Computed values

ordered W0.5Mo0.5N in P3m1, #156 | DFT (LDA) | lattice constant a 2.897 Å | lattice constant c 6.249 Å